Calculated properties

When (C6H6O2)(C10H2N4) (P-1) is calculated with r2SCAN+rVV10, the bulk modulus B is 14 GPa.